When CsAgH4SO5 in Cm is calculated with DFT-PBE, the ΔHf is -1.1 eV per atom. We ran DFT-r2SCAN on SnZnTe2 in Cm (remark: doubtful: it includes the strain energy of another functional's geometry) and found that its ΔHf is -0.2 eV per atom. We ran PET-OMat-S (machine-learned potential) on GaIn2AsSb2 in Imm2 and found that its ΔHf is -0.1 eV per atom. When Pt4TiSi3 in Pm is calculated with DFT-PBEsol, the ΔHf is -0.7 eV per atom. We ran PET-OMAD-S (machine-learned potential) on BiNbSe2Te2 in P-6m2 (remark: doubtful: it includes the strain energy of another functional's geometry) and found that its ΔHf is -0.4 eV per atom. We ran PBE+D3(BJ) on AgLiSb2F12 in R-3m (remark: doubtful: it includes the strain energy of another functional's geometry) and found that its ΔHf is -2.1 eV per atom. We ran WC on Li2PbO2 in C2/c and found that its ΔHf is -1.5 eV per atom. When Ca2ZrHfO6 in P4/mmm is calculated with SCAN (remark: doubtful: it includes the strain energy of another functional's geometry), the ΔHf is -3.5 eV per atom. When TiWO4 in Cmmm is calculated with DFT-r2SCAN (remark: doubtful: it includes the strain energy of another functional's geometry), the ΔHf is -2.6 eV per atom. We ran DFT-PBE on LaYNb2O8 in I-4 and found that its ΔHf is -3.2 eV per atom. When GaGe3 in Fm-3m is calculated with DFT-PBE, the ΔHf is 0.3 eV per atom. When Be3MnAu3Hg in R3 is calculated with PET-OMat-S (machine-learned potential), the ΔHf is 0.0 eV per atom. We ran rSCAN on HfAgGe in I4/mmm (remark: doubtful: it includes the strain energy of another functional's geometry) and found that its ΔHf is -0.4 eV per atom. We ran DFT-PBEsol on Cd3Be3SSe5 in P3m1 (remark: doubtful: it includes the strain energy of another functional's geometry) and found that its ΔHf is -0.6 eV per atom. When ZrSi2O6 in C222 is calculated with SevenNet-0 (machine-learned potential), the ΔHf is -2.9 eV per atom. We ran DFT-PBEsol on NbSn2 in Fddd and found that its ΔHf is -0.2 eV per atom.